Computed values

Q: What does r2SCAN meta-GGA give for O migration by the interstitial mechanism in Cu (space group Fm-3m) (path: the lowest for long-range travel)?
A: The migration barrier is 0.61 eV.

Task: estimate the scalar-relativistic PBE0 result for a single gas-phase pair of neutral H and Rb atoms (lowest-lying state found, measured from the free-atom dissociation limit) (remark: not checked against measurements).
Answer: interatomic potential at 0.25 Å 485.1 eV, interatomic potential at 0.3 Å 329.2 eV, interatomic potential at 0.35 Å 236.4 eV, interatomic potential at 0.4 Å 176.2 eV, interatomic potential at 0.45 Å 134.3 eV and interatomic potential at 0.5 Å 103.5 eV

Q: What does r2SCAN meta-GGA give for GaAs (gallium monoarsenide) (space group F-43m) ([100] tensile deformation with full transverse and shear relaxation)?
A: The true tensile stress at 30% strain is 20.9 GPa, the true tensile stress at 32.5% strain is 21.0 GPa and the true tensile stress at 35% strain is 20.4 GPa.

Q: What does RPBE ΔSCF on r2SCAN+rVV10 geometries give for a surface Al atom (bonded to 6 Ni and 4 Al, and to Co of the adsorbate; level with the adsorbate-free surface's top heavy atom) beside intact adsorbed Co(CO)3(NO) on clean (110)-oriented NiAl surface (adsorbed at a surface density of 1.08 × 10¹⁴ per cm²) (remark: its lab check passed, but had no case like this; its calibration, in a metal, may not carry over)?
A: The Al 2p3/2 core-electron binding energy (CEBE) from EF on a scale anchored to one measured line is 72.46 eV.

Task: estimate the HSE06 hybrid DFT result for the Au_{Si}–N_{Si} complex in elemental silicon-I (charge +1, spin 1/2, about C1 symmetry, nucleus: Si with 3 Si at 2.33 to 2.36 Å and 1 Au at 2.42 Å, with the most spin) (remark: the isotropic part lacks core polarization).
Answer: ²⁹Si isotropic hyperfine coupling constant -63.8 MHz and b(²⁹Si) (A∥ = a + 2b) -26.4 MHz

Q: What does rev-vdW-DF2 give for Si-terminated CoSi₂(111): SiHOC(CH₃)(CHC(CH₃)(O))* -> SiOC(CH₃)(CHC(CH₃)(O))* + H*?
A: The breaking Si-H bond distance at the TS is 2.58 angstrom, the transition-state imaginary-mode wavenumber with immobile slab atoms, sign dropped is 429 cm⁻¹, the q_ads(TS), net Bader charge is -1.68 e and the ZPE(TS) − ZPE(reactant state) is -0.08 eV.

Q: What does CCSD(T)//PBE0-D3(BJ) give for the gas-phase reaction Y(NHMe)3 → Y(NHMe)2 + NHMe (remark: not checked against measurements)?
A: The bond dissociation enthalpy, ΔH_298 is 369.5 kJ mol⁻¹.

Task: estimate the transition-state theory on optB88-vdW//r2SCAN+rVV10 result for the reaction Ru(EtCp)2 → C14H17Ru* + H* (by C-H scission; Ru(EtCp)2 = bis(ethylcyclopentadienyl)ruthenium) at a full inhibitor layer of isopropanol (bound by iPrOH → C3H7O* + ½ H2; 3.8 per nm²), less one molecule per cell, on clean Ru(0001) (10 Pa gas pressure, 1.57 nm² cell) (remark: not checked against measurements; a lower path may exist; the inhibitors move aside, over an unknown barrier; the top may be a constrained point on the way into the layer; with estimated vibrations).
Answer: Arrhenius activation energy of the reaction from the adsorbed state at 250 °C 1.56 eV, decadic logarithm of the rate coefficient in s⁻¹ for reaction out of the adsorbed state at 250 °C -1.9, base-10 logarithm of the reverse rate coefficient in s⁻¹ at 250 °C 7.5 and log10 of the reaction probability at 250 °C -10.9

Q: What does HSE06 ΔSCF on r2SCAN+rVV10 geometries give for a surface O atom (bonded to 2 H and Hf; donating an H bond to Cl, donating an H bond to O; 1.2 Å below the adsorbate-free surface's top heavy atom) beside intact adsorbed AlCl3 on amorphous HfO2 with 6.7 OH per nm² (coverage 0.84 per nm²) (remark: its lab check passed, but had no case like this; one small patch, and a learned potential made the glass; a bond of the surface opens)?
A: The O 1s binding energy (referenced to the vacuum level of the adsorbate-free surface, calibrated to one measured line) is 537.69 eV and the O 1s binding energy shift relative to the substrate peak is 3.34 eV.

Q: What does rev-vdW-DF2 give for the decomposition of the SiN adsorbate to N and Si adatoms on molybdenum (321) (remark: this method missed its lab check; the barrier may be too low, as DFT didn't follow the whole path)?
A: The activation energy from the adsorbed reactant is 0.37 eV.

Q: What does rev-vdW-DF2 give for H atom transfer from adsorbed CH₃CHCH to the Si-terminated Mo₃Si(110) surface, leaving CH₃CCH* (remark: this method missed its lab check)?
A: The activation energy from the adsorbed reactant is 0.74 eV.

Task: estimate the B2GP-PLYP-D3(BJ)//ωB97X-D3(BJ) result for the gas-phase dissociation Ir(EtCp)(CO)2 → Ir(EtCp)(CO) + CO (remark: not checked against measurements; a ground state's spin is unsure).
Answer: dissociation energy at 0 K 3.22 eV

Task: estimate the r2SCAN-D4//ωB97X-D3(BJ) result for gaseous Ti(OtBu)2⁻ (doublet, anion of: bis(tert-butoxo)titanium).
Answer: Eel(quartet) − Eel(doublet) 0.32 eV

Task: estimate the ωB97M-V//ωB97X-D3(BJ) result for the reaction GeF₃(OH)(g) + e⁻ → GeF₃⁻(g) + OH(g) (remark: not checked against measurements).
Answer: thermochemical onset at 0 K 0.53 eV

Q: What does LDA on r2SCAN+rVV10 geometries give for an isolated slab with 8 metal-atom layers built from bulk ferroelectric Pca21 ZrO₂ in the (101) orientation (polar axis c, with 1 × (3 O replaced by 2 N) on each face per 37 Å² cell, faces named by its polarization as cut) (remark: not checked against measurements)?
A: The ΔE_bulk of the parent phase relative to the m-phase (P21/c) is 40.1 meV per cation.

Task: estimate the rev-vdW-DF2 result for an ordered monolayer of the alkyne C6H10 (R-C≡CH → RCC* + ½ H2, R = butyl) on unfunctionalized TiN(100) (packing density 3.2 molecules/nm², 2 per supercell).
Answer: count of tail torsion angles in the gauche state 0 per cell, avg. no. of bonds to substrate 1 per molecule and mean bond length between adsorbate C and surface Ti 2.09 angstrom

Q: What does HSE06 on r2SCAN geometries give for an O atom (bonded to 1 Ga and 2 Zn; 2.81 Å from the defect) at an O vacancy (charge +2; the missing O was bonded to 2 Ga and 2 Zn; nearest metals Zn at 1.6 Å, Zn at 2.1 Å, Ga at 2.4 Å, Ga at 2.9 Å and Zn at 3.1 Å) in amorphous Ga-Zn-O with Ga:Zn = 1:2 (remark: such values missed their lab check; a learned potential made the glass; includes a lasting rearrangement of the glass)?
A: The ¹⁷O quadrupole coupling constant (C_Q) is 3.73 MHz.

Task: estimate the HSE06 on r2SCAN+rVV10 geometries result for wurtzite AlN with Ca replacing Al at the 180° domain wall on (11-20) (armchair inversion domain wall, charge state q = -1, areal defect density 1/(107 Å²), flat-wall motion) (remark: not checked against measurements; uncorrected for its images' field, which can attract the wall).
Answer: ΔE‡ of the domain-wall step through the defect, easier direction 1.842 eV, domain-wall step barrier through the defect, harder direction 1.842 eV, overall energy barrier for the domain wall to pass the defect, easier direction 2.178 eV and overall migration barrier of the domain wall past the defect in the harder direction 2.178 eV

Task: estimate the ωB97X-D3(BJ) result for gaseous [(AlMe2(OiPr))2]⁺ (doublet, cation of: isopropoxodimethylaluminium dimer).
Answer: maximum Hirshfeld spin population on a single Al atom 0.11, minimum Hirshfeld spin population on a single methyl ligand 0.00, maximum Hirshfeld spin population on a single CH3 ligand 0.74 and Hirshfeld spin population on each isopropoxo ligand 0.02

Q: What does ωB97M-V//ωB97X-D3(BJ) give for the gas-phase dissociation HfCl(NMe2)⁺ → HfCl + NMe2⁺ (remark: not checked against measurements; a ground state's spin is unsure; the ion is taken intact, though it has a lower isomer)?
A: The E_diss at 0 K is 6.21 eV.

Q: What does rev-vdW-DF2//r2SCAN+rVV10 give for the removal of one surface atom as H2O(g) on hydroxylated rutile SnO2(110), with 4.7 terminal OH and 4.7 bridging OH per nm², after adsorbing 6.2 HCl per nm² (1.29 nm² cell) (remark: not checked against measurements; an upper bound; sensitive to the slab's thickness)?
A: The removal energy at the easiest site found, with any ligands taken from the surface is 1.06 eV.

Q: What does CCSD(T)//ωB97X-D3(BJ) give for gaseous Se(vinyl)Cl (name: chloro(vinyl)selenium) (remark: not checked against measurements)?
A: The ionization energy without geometry relaxation is 8.72 eV, the ionization energy (adiabatic) is 8.65 eV, the EA (vertical) is 0.23 eV, the adiabatic electron affinity is 1.60 eV and the anion VDE is 2.91 eV.

Task: estimate the PBEsol ΔSCF on r2SCAN+rVV10 geometries result for a C atom (in CO2; bonded to 2 O, and to C of the surface) of reacted CO2 (turned into C2H3O2 (with CH3 from the slab, on Si)) on α-cristobalite SiO2(101) with 2.4 OSiMe3 and 2.4 OH per nm² (coverage 0.61 per nm²) (remark: not checked against measurements; one of several forms of this termination; other products may be lower; less sure, as electrons probably drifted into a level that the hole pulls down).
Answer: C 1s XPS peak shift in binding energy, referenced to C with 2 bonded O neighbours in CO₂ vapour -3.45 eV

Q: What does B2GP-PLYP-D3(BJ)//ωB97X-D3(BJ) give for the gas-phase electron-impact dissociative ionization e + SiClI₂ → SiClI⁺ + I + 2e (remark: not checked against measurements)?
A: The thermochemical onset at 0 K is 10.53 eV.